Task: estimate the r2SCAN+U, harmonic result for Li2NiCoO4 (P2/m).
Answer: lowest optical phonon frequency at Γ from r2SCAN+U (negative if imaginary) 211 cm-1, r2SCAN+U wavenumber of the highest optical mode at Γ excluding the non-analytical term 607 cm-1, min ωph(q) over cell-doubling q (r2SCAN+U, < 0 if imaginary) -112 cm-1, lowest phonon frequency ω_min in r2SCAN+U (negative if imaginary, otherwise set to 0) -112 cm-1 and phonon ω_max (r2SCAN+U) 659 cm-1

Q: What does harmonic phonons (r2SCAN+U, with PBEsol+U's Born charges) give for LiVPO4 (P4122)?
A: The lowest optical phonon frequency at Γ from r2SCAN+U (negative if imaginary) is 154 cm-1, the r2SCAN+U wavenumber of the highest optical mode at Γ excluding the non-analytical term is 1045 cm-1, the min ωph(q) over cell-doubling q (r2SCAN+U, < 0 if imaginary) is 92 cm-1, the lowest phonon frequency ω_min in r2SCAN+U (negative if imaginary, otherwise set to 0) is 0 cm-1, the phonon ω_max (r2SCAN+U) is 1126 cm-1 and the ⟨ωph⟩ (r2SCAN+U) is 479 cm-1.